We ran LDA on monoclinic Sn$_{2}$Ga$_{6}$Cu$_{3}$Ca$_{3}$Si [C2, no. 5] and found that its electronic density of states near the Fermi level (within about 0.4 eV) is 0.254 states/eV per atom.
When Co2Cu2In2BiSb [P1] (P1 order with 50% unlike pairs) is calculated with r²SCAN, the electronic density of states near the Fermi level (within about 0.4 eV) is 0.543 states/eV per atom and the energy per atom referenced to the Pm atomic arrangement is -4.292 meV/atom.
When rhombohedral Sn$_{3}$La$_{4}$ [R$\bar{3}$, no. 148] (using the La$_{4}$Zn$_{3}$ cell parameters) is calculated with r2SCAN+SOC, the electronic density of states near the Fermi level (within about 0.4 eV) is 0.646 states/eV per atom.
We ran PBEsol on PbSnCuSe3 [P21/m] and found that its electronic density of states near the Fermi level (within about 0.4 eV) is 0.369 states/eV per atom.
When cubic AlPtSr [P2$_{1}$3, no. 198] is calculated with BEEF-vdW, the electronic density of states near the Fermi level (within about 0.4 eV) is 0.519 states/eV per atom.
We ran r²SCAN on trigonal Ca$_{4}$Au$_{4}$AsPBi$_{2}$ [P3m1, no. 156] (using the Sr$_{4}$Au$_{4}$AsPBi$_{2}$ cell parameters) and found that its electronic density of states near the Fermi level (within about 0.4 eV) is 0.230 states/eV per atom.
We ran PBEsol on Ta2CrFe [P4/mmm] and found that its electronic density of states near the Fermi level (within about 0.4 eV) is 0.727 states/eV per atom, its spin polarization near E$_{F}$ is 12.39 %, its highest spin moment of any atom is 0.398 μ_B and its energy per atom referenced to the Fm$\bar{3}$m atomic arrangement is 3.933 meV/atom.
When tetragonal Co$_{2}$Ti [I4$_{1}$/amd, no. 141] is calculated with r²SCAN (remark: doubtful), the electronic density of states near the Fermi level (within about 0.4 eV) is 0.774 states/eV per atom, the spin polarization near E$_{F}$ is -58.82 % and the highest spin moment of any atom is 1.117 μ_B.